Computed values

Na-In co-doped wurtzite ZnO with 25% Na and 25% In on the cation sites, zero pressure, one Zn24Na12In12O48 SQS by hybrid DFT (HSE06) (remark: not checked against measurements; functionals disagree widely) -> square of the thickness-mode electromechanical coupling factor kt 24.8 %
ZnS (wurtzite), Mg content 33.3% of cation sites, zero pressure, one Zn32Mg16S48 SQS by hybrid DFT (HSE06) (remark: not checked against measurements) -> square of the thickness-mode electromechanical coupling factor kt 1.2 %